DFT results

[BEEF-vdW] Fe7Co3PdNi3 (P4mm), +5.4% shear strain between [001] and [100]: N(E) within ~0.4 eV of EF = 0.901 states/eV per atom, electron spin polarization in an energy window around EF = -59.70 %, largest single-site spin moment (m_max) = 2.764 μ_B
[TASK] TaNb₂Mo₂W₆ (Cm): N(E) within ~0.4 eV of EF = 0.399 states/eV per atom
[r²SCAN+D3(BJ)] VSn₄Te₁₀ (P3̄m1) (remark: doubtful: it relaxed to a cell whose proportions differ from the given one's by over 8%): N(E) within ~0.4 eV of EF = 0.511 states/eV per atom, electron spin polarization in an energy window around EF = 27.06 %, largest single-site spin moment (m_max) = 2.065 μ_B
[HSE06 hybrid DFT] Al₈N₂P₄SbAs (Amm2), -1.5% uniaxial strain along [001]: N(E) within ~0.4 eV of EF = 0.026 states/eV per atom
[DFT (PBEsol)] Ti₁₂HfIn₃ (Imm2), at 6 GPa: N(E) within ~0.4 eV of EF = 1.151 states/eV per atom
[r²SCAN+SOC] HfRuGe (Ima2): N(E) within ~0.4 eV of EF = 0.347 states/eV per atom
[SG4] ordered SnSi₂.₅Ge₀.₅C₃ (R3m): N(E) within ~0.4 eV of EF = 0.098 states/eV per atom
[WC] LuAu₄ (C2/m): N(E) within ~0.4 eV of EF = 0.250 states/eV per atom
[r2SCAN meta-GGA] NiVO₄ (P2/c), -2.25% uniaxial strain along [010]: N(E) within ~0.4 eV of EF = 0.271 states/eV per atom, electron spin polarization in an energy window around EF = 80.82 %, largest single-site spin moment (m_max) = 0.896 μ_B, energy relative to the unstrained structure = 3.248 meV atom⁻¹, stress along the uniaxial loading direction (positive for tension) = -5.260 GPa
[SCAN] ScTiHf₂Pd₁₂ (I4/mmm), -1.5% uniaxial strain along [100]: N(E) within ~0.4 eV of EF = 0.171 states/eV per atom
[rev-vdW-DF2] Ge₃Bi₂Se₃Te₃ (R3m): N(E) within ~0.4 eV of EF = 0.220 states/eV per atom
[r2SCAN meta-GGA] Ti₃V₃CN₅ (P3m1): N(E) within ~0.4 eV of EF = 0.580 states/eV per atom
[r2SCAN meta-GGA] CrPt₂Zn (P4/mmm): N(E) within ~0.4 eV of EF = 0.634 states/eV per atom, modulus of rigidity (Hill average) = 82.58 GPa, aggregate Young's modulus Y (VRH) = 216.1 GPa, largest single-site spin moment (m_max) = 3.142 μ_B, polycrystalline Poisson's ratio ν (Hill average) = 0.308, aggregate compressional wave velocity VP = 4.498 km s⁻¹
[r²SCAN+SOC] MoSe₂ (Pa3̄): N(E) within ~0.4 eV of EF = 0.173 states/eV per atom, largest single-site spin moment (m_max) = 2.079 μ_B, maximum absolute m_orb over all atomic sites = 0.017 μ_B
[HSE12s] NbW2Al (P4/mmm), P4/mmm order with 67% unlike pairs: N(E) within ~0.4 eV of EF = 0.552 states/eV per atom
[DFT (PBEsol)] IrSnTe4 (C2/m): N(E) within ~0.4 eV of EF = 0.416 states/eV per atom